Computed values

Task: estimate the r²SCAN+rVV10 on rescaled r²SCAN geometries result for He migration by the interstitial mechanism in Mo3Si (space group Pm-3n) (remark: not checked against measurements).
Answer: migration barrier for diffusion in three dimensions (without zero-point energy) 0.27 eV and migration barrier for diffusion in three dimensions (with zero-point energy from r2SCAN) 0.25 eV

Q: What does r2SCAN meta-GGA give for N migration by the interstitial mechanism in VSi2 (space group P6222) (remark: not checked against measurements)?
A: The migration barrier for diffusion in three dimensions (without zero-point energy) is 1.04 eV and the migration barrier for diffusion in three dimensions (with zero-point energy) is 1.00 eV.

Q: What does PBEsol on rescaled r²SCAN geometries give for Br interstitial migration in wolfram (space group Pm-3n) (remark: not checked against measurements; the small cell strains the saddle, raising its energy)?
A: The migration barrier for diffusion in three dimensions (without zero-point energy) is 0.80 eV and the migration barrier for diffusion in three dimensions (with zero-point energy from r2SCAN) is 0.78 eV.

Q: What does r2SCAN meta-GGA give for He migration by the interstitial mechanism in Ti2N (space group P42/mnm) (remark: not checked against measurements; in at least one functional the barrier is too small to resolve)?
A: The migration barrier for diffusion in three dimensions (without zero-point energy) is 0.51 eV and the migration barrier for diffusion in three dimensions (with zero-point energy) is 0.55 eV.